Computed values

Within mBEEF, Cu2HgSnSeSTe2 (P1) (remark: doubtful: it includes the strain energy of another functional's geometry) is found to have a mixing energy relative to Cu2HgSnSe2Te2 and Cu2HgSnS2Te2 in the C2 structure of 0.324 meV/atom.